{"formula": "zirconium monosilicide (111)/selenium(101̄0) stack", "xc": "r²SCAN+rVV10", "remark": "this method failed a lab check: work of separation", "work of separation [J/m2]": 1.80}
{"formula": "film of potassium(110) on scheelite-structured strontium molybdate (112)", "xc": "r²SCAN+rVV10 with HSE06 band edges", "barrier height ΦBn [eV]": 0.43}
{"formula": "niobium pentoxide (100)/tristrontium silicate (110) stack", "xc": "r²SCAN+rVV10", "work of separation [J/m2]": 1.62, "shortest nearest-neighbor distance across the interface [Å]": 1.87, "interface dipole potential step ΔV [eV]": 2.67}
{"formula": "Si₀.₀₆₂₅Ge₀.₉₃₇₅–Si₀.₄₃₇₅Ge₀.₅₆₂₅ heterointerface on Si₀.₂₅Ge₀.₇₅(110)", "xc": "HSE06 + spin-orbit coupling", "CBO (Si₀.₄₃₇₅Ge₀.₅₆₂₅ relative to Si₀.₀₆₂₅Ge₀.₉₃₇₅) [eV]": -0.099, "VBO (Si₀.₀₆₂₅Ge₀.₉₃₇₅ relative to Si₀.₄₃₇₅Ge₀.₅₆₂₅) [eV]": 0.328, "calculated Eg(Si₀.₀₆₂₅Ge₀.₉₃₇₅) [eV]": 0.729, "calculated Eg(Si₀.₄₃₇₅Ge₀.₅₆₂₅) [eV]": 0.958}
{"formula": "rhombohedral indium monoselenide (0001)/magnesium bromide (0001) heterostructure", "xc": "r²SCAN+rVV10 with HSE06 band edges", "VBO (InSe relative to MgBr₂) [eV]": 2.36, "CBO (InSe relative to MgBr₂) [eV]": -1.98}
{"formula": "lanthanum ferrite (100) covered by FeCo(110)", "xc": "r²SCAN+rVV10 with HSE06 band edges", "remark": "this method failed a lab check: a barrier's change between two metals on one substrate", "barrier height ΦBn [eV]": 1.05, "barrier height ΦBp [eV]": 2.61}
{"formula": "lanthanum nitride (100)/lanthanum oxyfluoride (001) stack", "xc": "r²SCAN+rVV10", "work of separation [J/m2]": 0.66, "shortest nearest-neighbor distance across the interface [Å]": 2.54, "interface dipole potential step ΔV [eV]": -0.28}
{"formula": "Ag₂ZnSiO₄(010)/calcium magnesium nitride (101̄1) stack", "xc": "r²SCAN+rVV10", "work of separation [J/m2]": 1.62, "shortest nearest-neighbor distance across the interface [Å]": 1.92, "interface dipole potential step ΔV [eV]": 1.75}
{"formula": "YIr on Si(001)", "xc": "r²SCAN", "interfacial energy per unit area (γ_int) [J/m2]": -0.29}
{"formula": "silicon carbide (110) (F4̄3m)/yttrium scandate (100) heterostructure", "xc": "r²SCAN+rVV10 with HSE06 band edges", "VBO (SiC relative to YScO₃) [eV]": 2.69, "CBO (SiC relative to YScO₃) [eV]": -1.39}
{"formula": "Si₂CN₄(100)/gold(111) stack", "xc": "r²SCAN+rVV10", "remark": "this method missed its lab check", "out-of-plane static permittivity of the film's bulk crystal": 5.17, "bulk-crystal electronic permittivity of the film material in the film's out-of-plane direction": 2.85}
{"formula": "RbNdS₂(101̄4)/Cu₂ZnSiTe₄(110) stack", "xc": "r²SCAN+rVV10", "work of separation [J/m2]": 0.48, "shortest nearest-neighbor distance across the interface [Å]": 2.20, "interface dipole potential step ΔV [eV]": -1.15}
{"formula": "copper(100)/rhodium(100) stack", "xc": "r²SCAN+rVV10", "work of separation [J/m2]": 3.95, "shortest nearest-neighbor distance across the interface [Å]": 2.38, "Φ(Cu) − Φ(Rh) [eV]": -0.62}
{"formula": "hafnium nitride (100)–monolayer MoSSe (S side down) interface", "xc": "r²SCAN+rVV10", "unrelaxed work of separation W_sep [J/m2]": 1.611, "out-of-plane spacing between the 2D layer and the electrode [Å]": 2.764, "contact work function [eV]": 2.247, "change in vacuum level upon adsorption of the 2D material [eV]": 1.864}
{"formula": "In₀.₁₂₅Al₀.₄₃₇₅Ga₀.₄₃₇₅N–gallium nitride heterointerface on GaN(0001)", "xc": "HSE06 + spin-orbit coupling", "CBO (GaN relative to In₀.₁₂₅Al₀.₄₃₇₅Ga₀.₄₃₇₅N) [eV]": -0.111, "calculated Eg(In₀.₁₂₅Al₀.₄₃₇₅Ga₀.₄₃₇₅N) [eV]": 3.548, "calculated Eg(GaN) [eV]": 3.223}
{"formula": "Hf₃Ge₂(100)/tetragonal zirconia(001) stack", "xc": "r²SCAN+rVV10", "shortest nearest-neighbor distance across the interface [Å]": 1.99, "interface dipole potential step ΔV [eV]": -0.12}
{"formula": "rhodium trifluoride (101̄4)/Ba₃As₁₄(010) stack", "xc": "r²SCAN+rVV10", "work of separation [J/m2]": 2.44, "shortest nearest-neighbor distance across the interface [Å]": 2.29, "interface dipole potential step ΔV [eV]": 2.53}
{"formula": "P63/mmc Ti3SiC2(10-12) on I-42m Cu2CdGeTe4(001)", "xc": "r²SCAN+rVV10 with HSE06 band edges", "remark": "this method failed a lab check: a barrier's change between two metals on one substrate", "barrier height ΦBn [eV]": 0.41, "barrier height ΦBp [eV]": 0.12}
{"formula": "chromium diphosphide–4H-SiC(0001) interface", "xc": "r²SCAN with HSE06 band edges", "remark": "this method failed its lab check", "barrier height ΦBn [eV]": 0.66, "barrier height ΦBp [eV]": 2.48}
{"formula": "strontium hydride bromide (001)/CaNb₂O₄(100) stack", "xc": "r²SCAN+rVV10", "work of separation [J/m2]": 0.33, "shortest nearest-neighbor distance across the interface [Å]": 2.80, "interface dipole potential step ΔV [eV]": -0.20}
{"formula": "Ta₄AlC₃(0001)/BaPdS₂(110) stack", "xc": "r²SCAN+rVV10", "remark": "this method failed a lab check: work of separation", "work of separation [J/m2]": 2.74}
{"formula": "largely disordered AlHf/a-Al₂O₃, with 2 interfacial O atoms per nm²", "xc": "r²SCAN with HSE06 band edges", "remark": "a learned potential made the glass; doubtful", "barrier height ΦBp [eV]": 4.935}
{"formula": "CaZn₂P₂(0001)/magnesium oxide (100) heterostructure", "xc": "r²SCAN+rVV10 with HSE06 band edges", "VBO (CaZn₂P₂ relative to MgO) [eV]": 2.47, "CBO (CaZn₂P₂ relative to MgO) [eV]": -2.73}
{"formula": "I4/mmm KAgO(110) on P-3m1 Ge2As2Te5(0001)", "xc": "r²SCAN+rVV10", "work of separation [J/m2]": 0.33, "shortest nearest-neighbor distance across the interface [Å]": 3.43, "interface dipole potential step ΔV [eV]": -0.97}
{"formula": "β-Ga₂O₃–β-Al₀.₅In₀.₅GaO₃ heterointerface on β-Ga₂O₃(001)", "xc": "a dielectric-dependent hybrid + spin-orbit coupling", "remark": "this method failed a lab check: barrier for holes", "VBO (β-Ga₂O₃ relative to β-Al₀.₅In₀.₅GaO₃) [eV]": -0.166}
{"formula": "film of gold(001) on lithiophosphate-structured lithium phosphate (010)", "xc": "r²SCAN+rVV10", "vertical distance across the interface [Å]": 2.61}
{"formula": "lithium orthotantalate (001)/Sr₄P₂O(110) heterostructure", "xc": "r²SCAN+rVV10 with HSE06 band edges", "VBO (Li₃TaO₄ relative to Sr₄P₂O) [eV]": -3.72, "CBO (Li₃TaO₄ relative to Sr₄P₂O) [eV]": 0.53}
{"formula": "Pd₃Sn–aluminum arsenide (110) interface", "xc": "r²SCAN with HSE06 band edges", "remark": "this method failed its lab check", "barrier height ΦBn [eV]": 1.03, "barrier height ΦBp [eV]": 0.96}
{"formula": "indium niobate (010)/aluminum nitride (112̄0) stack", "xc": "r²SCAN+rVV10", "work of separation [J/m2]": 3.11, "shortest nearest-neighbor distance across the interface [Å]": 1.79, "interface dipole potential step ΔV [eV]": 0.22}
{"formula": "barium/a-HfO₂", "xc": "r²SCAN with HSE06 band edges", "remark": "a learned potential made the glass; doubtful", "barrier height ΦBp [eV]": 4.571}
{"formula": "C_Ge or C_Si at the Ge/Si(110) interface", "case": "1.59×10¹⁴ cm⁻²", "xc": "HSE06", "E_seg (from bulk Si) [eV]": -0.08, "E_seg (from bulk Ge) [eV]": -0.26, "partition energy ΔE_part (in Ge relative to in Si) [eV]": 0.18, "change in the band-edge discontinuities (Ge side minus Si side) [eV]": 0.00}
{"formula": "I-4 Cu2ZnGeTe4(001) on P4mm BaTiO3(210)", "xc": "r²SCAN+rVV10", "work of separation [J/m2]": 1.28, "shortest nearest-neighbor distance across the interface [Å]": 1.79, "interface dipole potential step ΔV [eV]": 2.62}